Mg4Au5Sb in P4/mmm by r2SCAN → unscreened plasma energy of free electrons 6.36 eV, least unscreened plasma energy over polarisations 5.15 eV, lowest plasmon 9.49 eV, plasmonic quality −ε1/ε2 at 633 nm 1.3, sunlight absorbed by an opaque piece 19 %, daylight through a 10 nm film 21 %
SmRu2CP in Cmcm by r2SCAN → unscreened plasma energy of free electrons 3.16 eV, least unscreened plasma energy over polarisations 2.38 eV, lowest plasmon 18.99 eV, sunlight absorbed by an opaque piece 47 %, daylight through a 10 nm film 24 %, width of hyperbolic range 0.02 eV
TiVW in Imma by r2SCAN → unscreened plasma energy of free electrons 4.05 eV, least unscreened plasma energy over polarisations 3.68 eV, lowest plasmon 10.61 eV, plasmonic quality −ε1/ε2 at 633 nm 0.01, sunlight absorbed by an opaque piece 38 %, daylight through a 10 nm film 14 %
La2AgZn2 in P4/mbm by r2SCAN → unscreened plasma energy of free electrons 3.23 eV, least unscreened plasma energy over polarisations 3.06 eV, lowest plasmon 11.87 eV, plasmonic quality −ε1/ε2 at 633 nm 0.64, sunlight absorbed by an opaque piece 31 %, daylight through a 10 nm film 28 %
NbNi3Ga2 in P4/mmm by r2SCAN → unscreened plasma energy of free electrons 6.18 eV, least unscreened plasma energy over polarisations 4.88 eV, lowest plasmon 14.89 eV, sunlight absorbed by an opaque piece 39 %, daylight through a 10 nm film 32 %, width of hyperbolic range 0.00 eV
YRhPt2Ge2 in P-3m1 by r2SCAN → unscreened plasma energy of free electrons 5.29 eV, least unscreened plasma energy over polarisations 3.03 eV, lowest plasmon 14.93 eV, plasmonic quality −ε1/ε2 at 633 nm 0.35, sunlight absorbed by an opaque piece 41 %, daylight through a 10 nm film 34 %
MgRuB2 in Pnma by r2SCAN → unscreened plasma energy of free electrons 2.45 eV, least unscreened plasma energy over polarisations 1.55 eV, lowest plasmon 20.98 eV, sunlight absorbed by an opaque piece 45 %, daylight through a 10 nm film 26 %, width of hyperbolic range 0.00 eV
Ca3LaPd8 in R3m by r2SCAN → unscreened plasma energy of free electrons 3.06 eV, least unscreened plasma energy over polarisations 2.91 eV, lowest plasmon 9.12 eV, plasmonic quality −ε1/ε2 at 633 nm 0.35, sunlight absorbed by an opaque piece 43 %, daylight through a 10 nm film 30 %
Y2MgPt4Ga3 in P-4m2 by r2SCAN → unscreened plasma energy of free electrons 4.42 eV, least unscreened plasma energy over polarisations 3.91 eV, lowest plasmon 14.54 eV, plasmonic quality −ε1/ε2 at 633 nm 0.57, sunlight absorbed by an opaque piece 38 %, daylight through a 10 nm film 40 %
Mg3Ag4Al4 in Immm by r2SCAN → unscreened plasma energy of free electrons 5.73 eV, least unscreened plasma energy over polarisations 5.25 eV, lowest plasmon 11.39 eV, plasmonic quality −ε1/ε2 at 633 nm 0.99, sunlight absorbed by an opaque piece 25 %, daylight through a 10 nm film 21 %
ScNiRhSi2 in I-4m2 by r2SCAN → unscreened plasma energy of free electrons 3.91 eV, least unscreened plasma energy over polarisations 3.14 eV, lowest plasmon 17.77 eV, plasmonic quality −ε1/ε2 at 633 nm 0.14, sunlight absorbed by an opaque piece 42 %, daylight through a 10 nm film 31 %
TaB3 in C2/m by r2SCAN → unscreened plasma energy of free electrons 5.65 eV, least unscreened plasma energy over polarisations 5.18 eV, plasmonic quality −ε1/ε2 at 633 nm 0.19, sunlight absorbed by an opaque piece 38 %, daylight through a 10 nm film 25 %, width of hyperbolic range 0.00 eV